Simulation summary

formula  space group  functional  remark  enthalpy of mixing ΔH_mix from the Cmmm end members VIrRh4 and VRuRh4 [meV/atom]
V2RuIrRh8  No. 12  WC  doubtful: it includes the strain energy of another functional's geometry  -0.999